Simulation summary

According to r2SCAN with HSE06 band edges + a polaron self-interaction correction, scandium incorporated on the yttrium sublattice in YAG (Al5Y3O12) (space group Ia-3d) (in the growth that favours it most, with chemical potentials relative to the elements of -8.01 eV for Sc and -8.43 eV for Y) (remark: not checked against measurements) has a formation energy (charge +1, Fermi level at VBM) of -0.63 eV.

According to HSE, interstitial Pd in HfZrO4 (space group P21) (an ordered alloy, with the pure elements as reservoirs) (remark: a lower state may be missing; the guest may have taken a host atom's site; a hybrid suits this metal reservoir poorly; not checked against measurements) has a formation energy (charge -2, Fermi level at VBM) of 14.10 eV.

According to r2SCAN+rVV10 with HSE06 band edges, chlorine incorporated on the antimony sublattice in ordered AlSb0.5As0.5 (space group P-4m2) (an ordered alloy, in the growth that favours it most, with chemical potentials relative to the elements of -2.47 eV for Cl and -0.48 eV for Sb) (remark: not checked against measurements) has a formation energy (charge +2, Fermi level at VBM) of 0.79 eV, a formation energy (charge +1, Fermi level at VBM) of 1.55 eV, a formation energy (charge 0, Fermi level at VBM) of 1.96 eV and a defect formation energy at mid-gap of 1.96 eV.

According to r2SCAN with HSE06 band edges, manganese at an interstitial site in Si2CN4 (space group Aea2) (with chemical potentials relative to the elements of -1.38 eV for Mn) (remark: a lower state may be missing; the host itself is unstable; the chemical potentials are unsure; not checked against measurements) has a formation energy (charge +1, Fermi level at VBM) of 0.30 eV, a formation energy (charge 0, Fermi level at VBM) of 3.48 eV, a formation energy (charge -1, Fermi level at VBM) of 7.27 eV, a formation energy (charge -2, Fermi level at VBM) of 11.40 eV and a defect formation energy at mid-gap of 3.19 eV.